First-principles data

r²SCAN+rVV10 predicts that MoSe2Te2Ti (space group #156) (biaxially strained by +1.6% in the (0001) plane) has a unit cell dimension a of 3.574 Å, a c-axis lattice parameter of 13.36 Å, a ρ of 6.257 g cm⁻³, a mean NN distance of 2.632 Å, a minimum first-shell distance around Se of 2.547 Å and a maximum distance from Se to its first-shell neighbors of 2.581 Å.

hybrid DFT (HSE06) predicts that O3SnZr (space group #38) (biaxially strained by +1% in the (010) plane) has a unit cell dimension a of 4.105 Å, a cell length b of 5.854 Å, a c-axis lattice parameter of 6.095 Å, a ρ of 5.848 g cm⁻³, a mean NN distance of 2.047 Å and a minimum first-shell distance around O of 2.000 Å.

r²SCAN+D3(BJ) gives ordered Zr0.5Ti0.5Te3 (space group #2) a unit cell dimension a of 7.011 Å, a cell length b of 7.035 Å, a c-axis lattice parameter of 10.81 Å, a ρ of 6.636 g cm⁻³ and a mean NN distance of 2.836 Å.

DFT (PBEsol) predicts that KV2S2O (space group P4/mmm) (+0.8% biaxial strain in the (001) plane) has a unit cell dimension a of 3.897 Å, a c-axis lattice parameter of 6.860 Å, a ρ of 3.524 g cm⁻³, a mean NN distance of 2.361 Å, a minimum first-shell distance around K of 3.332 Å and a maximum distance from K to its first-shell neighbors of 3.945 Å.